formula & symmetry & system & theory & remark & electron effective mass [electron masses] & experiment \\
\hline
ordered GaP$_{0.5}$As$_{0.5}$ & Cm, monoclinic & - & PBEsol+D3(BJ) & - & 0.05 & - \\
Li$_{2}$NbBiO$_{6}$ & R$\bar{3}$, rhombohedral & under uniaxial strain of +3% in the [0001] direction, other dimensions fixed & GGA-PBE & - & 0.72 & - \\
NaPdPSe4 & I4/mcm & -1.5% biaxial strain in the (100) plane, other dimensions held & GGA-PBEsol & - & 0.35 & - \\
vacancy-ordered double perovskite Cs$_{2}$TeCl$_{6}$ & Fm$\bar{3}$m, cubic & ε_[110] = -1.5%, uniaxial & GGA-PBEsol & doubtful & 0.61 & - \\
Ge3Si3N8 & R3 & - & GGA-PBE & - & 0.38 & - \\
Al2InGaO6 & P-3m1 & - & GGA-PBEsol & - & 0.29 & - \\
Na$_{3}$AsSe$_{3}$ & P2$_{1}$3, cubic & +2.4% biaxial strain parallel to (001) & mBJ & doubtful & 1.88 & - \\
BaPbZr$_{2}$O$_{6}$ & Pmm2, orthorhombic & - & DFT-LDA & - & 0.65 & - \\
Mg$_{5}$Zn$_{3}$S$_{7}$Se & P3m1, trigonal & - & GGA-PBE & - & 0.24 & - \\
beta-SiC & - & - & WC & - & 0.29 & electron mass 0.31 m_e (zincblende) \\
CsGeI$_{2}$Br & Pmmm, orthorhombic & -1% biaxial strain parallel to (001) & GGA-PBE & doubtful & 0.20 & - \\
Be2Zn2S3Se & P3m1 & - & DFT-LDA & - & 0.24 & - \\
MgO & P4$_{2}$/mnm, tetragonal & - & GGA-PBE & - & 0.36 & - \\
MgCdZn$_{2}$Te$_{4}$ & Cm, monoclinic & +2.25% biaxial strain parallel to (001) & DFT-LDA & - & 0.07 & - \\
cubic perovskite CsCdBr$_{3}$ & - & - & r²SCAN & - & 0.19 & - \\
Sn2Ge2SeTe3 & Cm & - & GGA-PBE & doubtful: the gap is so narrow that the bands may be inverted & 0.20 & - \\